{"formula": "amorphous Ga2O3", "case": "Ga atom (bonded to 4 O; 2.46 Å from the defect) at an O vacancy holding two H (charge 0; as two H on metals; the missing O was bonded to 3 Ga; nearest metals Ga at 1.6 Å, Ga at 2.0 Å, Ga at 2.1 Å, Ga at 3.0 Å and Ga at 3.6 Å)", "xc": "LAK on r2SCAN geometries", "remark": "such values missed their lab check; a learned potential made the glass", "⁷¹Ga NMR quadrupolar coupling parameter C_Q [MHz]": -12.2}
{"formula": "Mo3Si (trimolybdenum silicide)", "sg": "Pm-3n, No. 223", "case": "Co diffusing by the vacancy mechanism, replacing molybdenum, with a molybdenum-site vacancy as its partner", "xc": "r2SCAN meta-GGA", "remark": "not checked against measurements; an upper bound; activation energies built on it missed their lab check", "barrier to long-range 3D migration [eV]": 2.19, "energy of the highest solute–vacancy exchange transition state above the lowest-energy solute–vacancy pair [eV]": 1.25}
{"formula": "clean W(110) surface", "case": "C atom (bonded to 2 H, N and C; one of 3 alike) of intact adsorbed NEt3, surface concentration Γ = 0.88 nm⁻²", "xc": "r2SCAN ΔSCF on r2SCAN+rVV10 geometries", "remark": "its lab check passed, but had no case like this", "C 1s binding energy (referenced to the Fermi level, calibrated to one measured line) [eV]": 285.71}
{"formula": "corundum (aluminum oxide)", "case": "C replacing O neighboring F replacing O, charge +1, spin 1, about C1 symmetry, nucleus: F with 2 Al at 1.87 to 1.97 Å, part of the defect, 2.74 Å from the atom with the most spin", "xc": "PBEsol on HSE06 geometries", "remark": "the ground state is unsure", "Voronoi spin population of the atom [electrons]": 0.003}
{"formula": "CdS (cadmium sulphide)", "sg": "P63mc, No. 186", "case": "B4 structure, tensile axis ∥ [0001], uniaxial stress state", "xc": "r2SCAN meta-GGA", "strain energy at 15% tensile strain [meV per atom]": 119.9, "strain energy at 16.9% tensile strain [meV per atom]": 148.9, "strain energy at 17.5% tensile strain [meV per atom]": 158.9, "strain energy at 18.1% tensile strain [meV per atom]": 168.6, "strain energy at 18.8% tensile strain [meV per atom]": 178.4, "strain energy at 20% tensile strain [meV per atom]": 196.6}
{"formula": "clean Ta(110) surface", "case": "surface Ta atom (bonded to H and 10 Ta, and to Si of the adsorbate; level with the adsorbate-free surface's top heavy atom; one of 3 alike) beside reacted SiH4 (split into SiH (on Ta) and 3 × H (on Ta)), surface concentration Γ = 0.81 nm⁻²", "xc": "r2SCAN+rVV10", "remark": "other products may be lower", "bond length d(Ta-H) [Å]": 2.01, "min. Ta-Ta bond distance [Å]": 2.75, "largest bond length d(Ta–Ta) [Å]": 3.56, "distance from surface Ta to the bonded Si atom of the adsorbate [Å]": 2.53}
{"formula": "In in place of one Ru atom 2.3 Å below the Ru(10-11) surface", "xc": "BEEF-vdW on rescaled rev-vdW-DF2 geometries", "remark": "the same calculation in rev-vdW-DF2 missed its lab check on pure metals", "substitution energy of In for Ru (In referenced to gas-phase InH3 minus 3/2 H2, Ru to solid Ru) [eV]": -0.73, "solute segregation energy (zero at the corresponding site 4.4 Å deep, negative where this site is more stable) [eV]": 0.26}
{"formula": "bare, unpassivated (-111) surface of the monoclinic polymorph of HfO2", "case": "Co atom (in C11H10Co2O5; bonded to 5 C and Co) of the adsorbed product of the step CCTBA → CO* + C11H10Co2O5* (CCTBA dissociates at its Co-C bond), surface concentration Γ = 0.76 nm⁻²", "xc": "HSE06 ΔSCF on r2SCAN+rVV10 geometries", "remark": "not checked against measurements; the product may have lower forms; less sure for a transition metal in a compound", "core-level Co 2p3/2 binding-energy shift (relative to Co bonded to 5 C and Co in gaseous CCTBA) [eV]": -0.73}
{"formula": "bare TiN(100) surface", "case": "surface Ti atom (bonded to 5 N, and to Si of the adsorbate; 0.1 Å below the adsorbate-free surface's top heavy atom) beside intact adsorbed SiCl2, surface concentration Γ = 0.86 nm⁻²", "xc": "RPBE ΔSCF on r2SCAN+rVV10 geometries", "remark": "its lab check passed, but had no case like this; its calibration, in a metal, may not carry over", "Ti 2p3/2 binding energy (referenced to the Fermi level, calibrated to one measured line) [eV]": 454.61}
{"formula": "gallium zinc oxide (amorphous, 2 Ga per 1 Zn)", "case": "Ga atom (bonded to 4 O; 3.65 Å from the defect) at an O vacancy (charge 0; the missing O was bonded to 2 Ga and 2 Zn; nearest metals Zn at 2.1 Å, Ga at 2.2 Å, Ga at 2.2 Å, Zn at 2.3 Å and Ga at 3.5 Å)", "xc": "r2SCAN meta-GGA", "remark": "not checked against measurements; a learned potential made the glass; with the core hole its sign may differ", "initial-state Ga 1s core-level shift (CLS) from the mean Ga binding energy in the defect-free film [eV]": 0.06, "Ga 1s binding energy shift in the initial-state approximation, relative to the same atom without the defect [eV]": 0.04}
{"formula": "the aqueous reaction H15FSi10 (SMILES F[SiH]1[SiH]2[SiH2][SiH]3[SiH2][SiH]([SiH2]2)[SiH2][SiH]1[SiH2]3) + S(O)2(OH)(OOH) → H15FOSi10 (SMILES F[SiH]1O[SiH]2[SiH2][SiH]3[SiH2][SiH]([SiH2]2)[SiH2][SiH]1[SiH2]3) + H2SO4", "case": "undissociated molecules at 1 mol/L in pure water, no explicit solvent", "xc": "ωB97M-V/C-PCM//B3LYP-D4", "remark": "checked against only a few measurements", "ΔG at 25 °C [kJ/mol]": -523.6}
{"formula": "bond cleavage in CH3CH2I* to yield C2H5* and I* on Mo(110) with an acetylacetonate adlayer of 2.3 ligands nm⁻²", "case": "1.75 nm² cell, acac: acetylacetonate", "xc": "r2SCAN+rVV10//rev-vdW-DF2", "remark": "the same calculation in rev-vdW-DF2 missed its lab check on clean surfaces' barriers; the layer rearranges into a higher form than its reference, and a lower one may exist; the layer has a lower arrangement that the search missed", "reverse reaction barrier with respect to separately adsorbed products [eV]": 3.07}
{"formula": "gas-phase dissociation Cr(C2Me2)(CO)4 → Cr(C2Me2)(CO)3 + CO", "case": "C2Me2: 2-butyne", "xc": "PBE0-D3(BJ)//ωB97X-D3(BJ)", "remark": "not checked against measurements; a ground state's spin is unsure", "bond dissociation energy at 0 K [eV]": 1.91}
{"formula": "AlAs (aluminum arsenide)", "case": "Zn_i migration, path: the lowest for long-range travel, charge +2", "xc": "HSE06 hybrid DFT", "remark": "not checked against measurements", "migration energy ΔEm [eV]": 0.61, "ΔVm (> 0 if the migration barrier rises under compression) [Å³]": 0.6, "rate of change of the diffusion barrier with equibiaxial tensile strain in the (001) plane [meV/%]": -3, "min. dE_m/dε over orientations (uniaxial stress ∥ [110], tensile ε > 0) [meV/%]": -7, "highest change in migration barrier per unit tensile strain over all orientations, uniaxial stress along [110] [meV/%]": 4}
{"formula": "polar Pca2₁ phase of ZrO2 with 3.12 cat.% Si and 3.12 cat.% Ce", "case": "stress-free cell, one SQS of composition Zr30SiCeO64, uniform +P to -P reversal, polar ↔ spacer layers", "xc": "GGA-PBEsol", "remark": "not checked against measurements", "polarization switching barrier [meV per formula unit]": 20.6, "energy of the switched state relative to the initial state, with the dopant sites unchanged [meV per formula unit]": 1.4, "spontaneous polarization Ps (half the switched charge along c) [μC cm⁻²]": 47.4}
{"formula": "4H-silicon carbide", "case": "P replacing C neighboring H at an interstitial site, at the h site of C, total magnetic moment 0 μ_B for q = +2 and 1 μ_B for q = +1, metastable configuration for q = +2", "xc": "DD-r2SCAN", "remark": "one charge is never the lowest (negative U); the pair isn't bound at some charges; from an extrapolated curve; such values missed their lab check", "structural relaxation energy of the q = +1 state from the atomic positions of the q = +2 state [eV]": 1.82}